Computed values

When Ru₅Sc₄Y [P4/mmm, No. 123] is calculated with r2SCAN meta-GGA, the density is 7.577 g/cm^3, the mean distance to the closest neighbouring atom is 2.791 Å, the cell length a is 3.236 Å, the cell length c is 16.20 Å and the mean first-shell distance ⟨R⟩ for the Ru site is 2.950 Å.

When Cu₃Zn₄ [I4/mmm, No. 139] is calculated with DFT (PBEsol), the density is 8.529 g/cm^3, the mean distance to the closest neighbouring atom is 2.510 Å, the cell length a is 2.992 Å, the cell length c is 19.66 Å and the mean first-shell distance ⟨R⟩ for the Zn site is 2.689 Å.

When Co₂NiPd [P2₁/m, No. 11] is calculated with DFT (PBEsol), the density is 10.12 g/cm^3, the mean distance to the closest neighbouring atom is 2.465 Å, the cell length a is 4.416 Å, the lattice parameter b is 2.561 Å, the cell length c is 8.355 Å and the conventional unit cell angle β is 100.7 °.

We ran r2SCAN meta-GGA on AgLiIn2Te4 [I-4] and found that its density is 5.273 g/cm^3, its mean distance to the closest neighbouring atom is 2.778 Å, its cell length a is 6.503 Å, its cell length c is 12.73 Å and its average distance from the Li site to its 4 nearest neighbors is 2.760 Å.

When C₇H₈P₂O₂ [P1̄, No. 2] is calculated with rVV10, the density is 1.440 g/cm^3, the mean distance to the closest neighbouring atom is 1.205 Å, the cell length a is 6.394 Å, the lattice parameter b is 7.334 Å, the cell length c is 10.49 Å and the mean first-shell distance ⟨R⟩ for the P site is 1.785 Å.

When Pb3Ge6C [R3m] is calculated with DFT (PBEsol), the density is 8.073 g/cm^3, the mean distance to the closest neighbouring atom is 2.584 Å, the cell length a is 3.236 Å, the cell length c is 72.78 Å and the mean first-shell distance ⟨R⟩ for the Pb site is 3.065 Å.

When TiCoNi2Ge2 [P4mm] is calculated with r2SCAN meta-GGA, the density is 7.704 g/cm^3, the mean distance to the closest neighbouring atom is 2.420 Å, the cell length a is 3.621 Å, the cell length c is 6.074 Å and the average distance from the Co site to its 13 nearest neighbors is 2.829 Å.

When Cu₃Mg₂Si [R3̄m, No. 166] is calculated with r2SCAN meta-GGA, the density is 5.303 g/cm^3, the mean distance to the closest neighbouring atom is 2.560 Å, the cell length a is 4.973 Å, the cell length c is 11.73 Å and the average distance from the Cu site to its 12 nearest neighbors is 2.668 Å.